Simulation summary

crystal, symmetry, case, functional, unit-cell parameter a [Å], b [Å], c-axis length [Å], average distance from the dopant site to its 3 nearest neighbors [Å], ΔV_atom/V_atom [%]
ordered Ge0.5Si2.5N4, Pm, "O_{N} (site 8 of 8), on 1 of 24 sublattice sites", DFT-r2SCAN, 7.652, 2.958, 7.685, 1.801, 0.743